Computed values

Crystal	Symmetry	System	Method	Remark	Result
vanadium aluminum carbide (V2AlC)	P63/mmc, #194	N bound to the C vacancy, N next to 6 V	PBEsol on rescaled r2SCAN geometries	not checked against measurements	binding energy of interstitial N to the vacancy (positive if they attract, without zero-point energy) 3.28 eV; binding energy of interstitial N to the vacancy (positive if they attract, with zero-point energy from r2SCAN) 3.28 eV
In at the fcc Cu Σ13 (431)[-111] symmetric tilt boundary	-	one solute atom per 0.98 nm²	r²SCAN	this method missed its lab check	segregation energy from a substitutional site in bulk Cu (negative if bound) (most stable site) -0.92 eV
beta-Ga2O3	C2/m	Sn on Ga's site next to interstitial H, charge 0, on the Ga site with 6 O at 1.94 to 2.07 Å, atom: Sn with 6 O at 2.02 to 2.12 Å, part of the defect	HSE06 ΔSCF on r2SCAN geometries	such values missed their lab check, which had only other elements	core-level Sn 3d binding-energy shift (relative to Sn on Ga's site at charge +1) -0.37 eV
Cu substituting for Si at the coincidence interface of tetragonal WSi2(110) with Si-terminated 3C-SiC(111)	-	substituting on the most compressed Si site, one solute atom per 0.71 nm², matched at 4:9 surface cells, rotated by 0.2°, SiC strained by -1.7% and -2.5%	r²SCAN	not checked against measurements; an idealized interface, with no sites tried inside the SiC	segregation energy from a substitutional site in bulk WSi2 (negative if bound) 1.17 eV
initially bare c-TaN(100), with 2.6 N per nm² each exchanged for 2 O	-	0.77 nm² cell	r2SCAN+rVV10	a rebuilt layer, which a real surface needn't reach; r2SCAN+rVV10's magnetism here may be an artefact; the starting surface has a lower form	mean Bader charge (added O bonded to 2 Ta) -1.18 e; mean O-Ta bond length (added O bonded to 2 Ta) 1.916 Å
alpha-quartz silica	-	C-vacancy pair (CSi–VO), net spin 0 μB at charge +2 and 1 μB at charge +1, in a metastable form at charge +2	DD-r2SCAN	one charge is never the lowest (negative U); the carrier changes its orbital on the way; one vibration describes it poorly; such barriers missed their lab check, and real ones can be far lower	classical capture barrier from the configuration-coordinate curves (hole capture at charge +1) 0.90 eV; Marcus capture barrier (hole capture at charge +1) 0.35 eV
titanium trialuminide (TiAl3)	I4/mmm, #139	vacancy-mediated Mn diffusion, starting from Mn on Al's site and a vacancy of Al, whose lowest pair has Mn moved to Ti's site, rich limits set by the pure elements or spontaneous vacancies, ignoring other compounds	PBEsol on r2SCAN geometries	the same calculation in r2SCAN missed its lab check; a lower, disordered structure isn't counted; an upper bound; diffusion in real samples may be far faster	activation energy of diffusion with equilibrium vacancies (Ti-rich) 2.75 eV; activation energy of diffusion with equilibrium vacancies (Al-rich) 3.29 eV
MoOCl4 on Si/Mo(321) at an Si precoverage of 5.4 atoms/nm²	-	1.11 nm² cell	RPBE//rev-vdW-DF2	the same calculation in rev-vdW-DF2 missed its lab check on clean surfaces; it may split as it lands	adsorption energy (negative if bound) -2.19 eV; change in adsorption energy from the clean surface (positive if weaker) 2.46 eV